First-principles data

| compound | space group | functional | max. atomic moment [Bohr magnetons] | saturation magnetic polarisation Js [T] | min(E_non-FM) − EFM [meV per magnetic atom] |
|---|---|---|---|---|---|
| Ru₃YO₉ | Cmc2₁, No. 36 | r²SCAN+rVV10 | 1.40 | 0.00 | -156 |
| VMgO₂ | I4₁/amd, No. 141 | HSE06 hybrid DFT | 2.18 | 0.00 | -242 |